Computed values

a shorted capacitor of polar (Pca21) Hf0.5Zr0.5O2 (001) between W(110) electrodes, 10 cation planes thick, ordered alloy, bcc W strained to fit the film, abrupt single-domain model, polarization counted from cubic fluorite / TASK on r²SCAN+rVV10 geometries (remark: the same calculation in HSE06 missed its lab check) / electron injection barrier at the electrode from which the polarization points away 1.86 eV / conduction-band offset from the electrode Fermi level (P toward the interface) 2.28 eV / hole barrier height for polarization directed away from the interface 3.48 eV / hole barrier height for polarization directed toward the interface 3.06 eV
wurtzite-phase Al0.67Sc0.33N(0001) layer between two platinum (111) contacts held at the same potential, 8 cation planes thick, ordered alloy with zigzag chains of the rarer cation, fcc Pt strained to fit the film, abrupt single-domain model, with 1/3 N removed for each outermost cation at its top interface, polarized away from the top interface / LDA on r²SCAN+rVV10 geometries (remark: the same calculation in HSE06 missed its lab check) / electron injection barrier at the electrode from which the polarization points away 1.31 eV / conduction-band offset from the electrode Fermi level (P toward the interface) 1.84 eV / hole barrier height for polarization directed away from the interface 1.52 eV / hole barrier height for polarization directed toward the interface 0.99 eV
shorted metal-ferroelectric-metal structure of Pca2_1 Hf0.5Zr0.5O2(111) with Ru(0001) as top and bottom electrodes, 6 cation planes thick, ordered alloy, hcp Ru strained to fit the film, abrupt single-domain model, polarization counted from cubic fluorite / TASK on r²SCAN+rVV10 geometries (remark: the same calculation in HSE06 missed its lab check) / electron injection barrier at the electrode from which the polarization points away 2.18 eV / conduction-band offset from the electrode Fermi level (P toward the interface) 2.40 eV / hole barrier height for polarization directed away from the interface 3.13 eV / hole barrier height for polarization directed toward the interface 2.91 eV
shorted metal-ferroelectric-metal structure of Pca2_1 Hf0.5Zr0.5O2(001) with Mo(110) as top and bottom electrodes, 8 cation planes thick, ordered alloy, bcc Mo strained to fit the film, abrupt single-domain model, polarization counted from cubic fluorite, with 1/2 O removed and 1/2 N added for each outermost cation at its top interface, polarized toward the top interface / PBEsol with a finer k-mesh on r²SCAN+rVV10 geometries (remark: the same calculation in HSE06 missed its lab check) / electron injection barrier at the electrode from which the polarization points away 1.40 eV / conduction-band offset from the electrode Fermi level (P toward the interface) 1.15 eV / hole barrier height for polarization directed away from the interface 2.66 eV / hole barrier height for polarization directed toward the interface 2.91 eV